First-principles data

the dissociation of CH₂CHCH₂* into CH₂CHCH* and H* on the Si-terminated CoSi₂(111) surface precovered with 16.1 Si atoms/nm² (A = 1.12 nm²) was studied in harmonic transition-state theory on rev-vdW-DF2 (remark: this method missed its lab check on clean surfaces' barriers), where its log10 of the rate constant of the forward reaction in s⁻¹ at 200 °C equals -0.2, its log10 of the rate constant of the forward reaction in s⁻¹ at 300 °C equals 2.3, its log10 of the rate constant of the forward reaction in s⁻¹ at 400 °C equals 4.1 and its log10 kb (s⁻¹ per site, unit coverages) at 300 °C equals 2.0.

N₂H₄* → 2 NH₂* on Cp-precovered Ru(0001) (1.3 Cp/nm²) (A = 1.59 nm²) was studied in harmonic transition-state theory on RPBE//rev-vdW-DF2, where its log10 of the rate constant of the forward reaction in s⁻¹ at 200 °C equals 9.0, its log10 of the rate constant of the forward reaction in s⁻¹ at 300 °C equals 9.7, its log10 of the rate constant of the forward reaction in s⁻¹ at 400 °C equals 10.2 and its log10 kb (s⁻¹ per site, unit coverages) at 300 °C equals -5.8.

the reaction SiHCl3* → SiCl3* + H* on Si-terminated HfSi(210) (axes b < c < a) was studied in harmonic transition-state theory on rev-vdW-DF2 (remark: this method missed its lab check on barriers; it probably has a faster way to split), where its log10 of the rate constant of the forward reaction in s⁻¹ at 200 °C equals 12.6, its log10 of the rate constant of the forward reaction in s⁻¹ at 300 °C equals 12.6, its log10 of the rate constant of the forward reaction in s⁻¹ at 400 °C equals 12.6, its log10 kb (s⁻¹ per site, unit coverages) at 300 °C equals 9.0 and its log₁₀ of the surface reaction probability per collision from the gas phase at 300 °C equals 0.0.

Within harmonic transition-state theory on RPBE//rev-vdW-DF2, loss of one Br atom from adsorbed MoOBr₂ to the surface, forming MoOBr* and Br*, on Si-terminated MoSi₂(112) in the tetragonal phase (remark: no saddle, as the path falls straight to the products) is found to have a log10 of the rate constant of the forward reaction in s⁻¹ at 200 °C of 13.0, a log10 of the rate constant of the forward reaction in s⁻¹ at 300 °C of 13.1, a log10 of the rate constant of the forward reaction in s⁻¹ at 400 °C of 13.1 and a log10 kb (s⁻¹ per site, unit coverages) at 300 °C of 4.7.

the reaction AlI* + H* → Al* + HI* on Al-terminated Al3Ti(110) was studied in harmonic transition-state theory on optB88-vdW//rev-vdW-DF2 (remark: the same calculation in rev-vdW-DF2 missed its lab check on barriers; only an estimate, as no saddle converged), where its log10 of the forward rate coefficient in s⁻¹ per surface site at 200 °C, for unit coverages of the reactants equals -7.3, its log10 of the forward rate coefficient in s⁻¹ per surface site at 300 °C, for unit coverages of the reactants equals -3.7, its log10 of the forward rate coefficient in s⁻¹ per surface site at 400 °C, for unit coverages of the reactants equals -1.1 and its log10 kb (s⁻¹ per site, unit coverages) at 300 °C equals 9.0.

Within harmonic transition-state theory on optB88-vdW//rev-vdW-DF2, the reaction CH2C(CH2)O* → CH2C(CH)O* + H* on Cu(111) (remark: the same calculation in rev-vdW-DF2 missed its lab check on barriers) is found to have a log10 of the rate constant of the forward reaction in s⁻¹ at 200 °C of -4.1, a log10 of the rate constant of the forward reaction in s⁻¹ at 300 °C of -1.2, a log10 of the rate constant of the forward reaction in s⁻¹ at 400 °C of 0.9 and a log10 kb (s⁻¹ per site, unit coverages) at 300 °C of 7.8.

the surface dissociation step IrF₂* + * → IrF* + F* on Al/Ir-terminated IrAl(110) was studied in harmonic transition-state theory on rev-vdW-DF2 (remark: this method missed its lab check on barriers; the surface itself rearranges), where its log10 of the rate constant of the forward reaction in s⁻¹ at 200 °C equals 7.8, its log10 of the rate constant of the forward reaction in s⁻¹ at 300 °C equals 8.7, its log10 of the rate constant of the forward reaction in s⁻¹ at 400 °C equals 9.4 and its log10 kb (s⁻¹ per site, unit coverages) at 300 °C equals 3.4.

the reaction CH3CCC(CH3)O* → CH3CCCCH3* + O* on Mo(110) was studied in harmonic transition-state theory on optB88-vdW//rev-vdW-DF2 (remark: the same calculation in rev-vdW-DF2 missed its lab check on barriers), where its log10 of the rate constant of the forward reaction in s⁻¹ at 200 °C equals 11.0, its log10 of the rate constant of the forward reaction in s⁻¹ at 300 °C equals 11.3, its log10 of the rate constant of the forward reaction in s⁻¹ at 400 °C equals 11.6, its log10 kb (s⁻¹ per site, unit coverages) at 300 °C equals -1.5 and its log₁₀ of the surface reaction probability per collision from the gas phase at 300 °C equals 0.0.

Within harmonic transition-state theory on r2SCAN+rVV10//rev-vdW-DF2, the reaction AlCpCl2* → AlCpCl* + Cl* on Al/Sc-terminated Al3Sc(111) (remark: the same calculation in rev-vdW-DF2 missed its lab check on barriers) is found to have a log10 of the rate constant of the forward reaction in s⁻¹ at 200 °C of 10.6, a log10 of the rate constant of the forward reaction in s⁻¹ at 300 °C of 11.0, a log10 of the rate constant of the forward reaction in s⁻¹ at 400 °C of 11.2, a log10 kb (s⁻¹ per site, unit coverages) at 300 °C of 9.7 and a log₁₀ of the surface reaction probability per collision from the gas phase at 300 °C of 0.0.

CH₃C(O)₂CC(CH₂)O* dissociation into CH₃C(O)O* and CH₂C(C)O* on Rh(211) was studied in harmonic transition-state theory on rev-vdW-DF2 (remark: this method missed its lab check on barriers), where its log10 of the rate constant of the forward reaction in s⁻¹ at 200 °C equals 7.4, its log10 of the rate constant of the forward reaction in s⁻¹ at 300 °C equals 8.5, its log10 of the rate constant of the forward reaction in s⁻¹ at 400 °C equals 9.3 and its log10 kb (s⁻¹ per site, unit coverages) at 300 °C equals -5.9.

the conversion of surface-bound H₂ to 2 H adatoms on the Ir(111) facet with an EtCp surface density of 2.5 per nm² (A = 1.61 nm²) was studied in harmonic transition-state theory on optB88-vdW//rev-vdW-DF2 (remark: the same calculation in rev-vdW-DF2 missed its lab check on clean surfaces' barriers; it may split as it lands; the saddle is mainly another motion than the bond's breaking), where its log10 of the rate constant of the forward reaction in s⁻¹ at 200 °C equals 7.0, its log10 of the rate constant of the forward reaction in s⁻¹ at 300 °C equals 7.9 and its log10 of the rate constant of the forward reaction in s⁻¹ at 400 °C equals 8.4.

scission of surface-bound B2 to 2 surface-bound B atoms on the Al/Ni termination of NiAl(110) was studied in harmonic transition-state theory on r2SCAN+rVV10//rev-vdW-DF2 (remark: the same calculation in rev-vdW-DF2 missed its lab check on barriers; the surface itself rearranges; the saddle has no imaginary mode on a rigid slab), where its log10 of the rate constant of the forward reaction in s⁻¹ at 200 °C equals 0.6, its log10 of the rate constant of the forward reaction in s⁻¹ at 300 °C equals 2.8 and its log10 of the rate constant of the forward reaction in s⁻¹ at 400 °C equals 4.3.